Within r2SCAN + one-dimensional multiphonon theory with HSE06 coupling, As on In's site in CuAu-I ordered InGaAs2 (P-4m2) (net spin 0 μB at charge +2 and 1 μB at charge +1) (remark: such values missed their lab check badly, and real capture can be far faster) is found to have an electron capture cross section by direct multiphonon emission at 300 K for the defect in charge state +2 of 3.3e-13 cm².
Within DD-PBE0 on HSE06 geometries, the Fᵢ-V_Si associate in 4H-SiC (4H polytype, charge -1, spin 1, on the hexagonal site of Si, about Cs symmetry, nucleus: C with 3 Si at 1.81 to 1.83 Å, with the most spin, mean of 3 alike) is found to have a ¹³C Fermi contact term a of 50.8 MHz, a ¹³C anisotropic hyperfine parameter b (A∥ = a + 2b) of 23.6 MHz and a ∫(ρ↑ − ρ↓) dV over the atom's Voronoi cell of 0.513 electrons.